Calculated properties

orthorhombic MgCdHgS3 in No. 20 by r2SCAN+D4 -> computed Eg 1.5 eV
trigonal Ti4ZrTe10 in No. 164 by r2SCAN+rVV10 -> computed Eg 0.0 eV
SrPbLa2CoTe2O12 in R3, on the lattice of BaSrLa2CoTe2O12 by r2SCAN50 -> computed Eg 7.2 eV
K2Li2HfS4 in C2/m, +1.12% shear strain between [010] and [001] by DD-RSH-CAM -> computed Eg 3.2 eV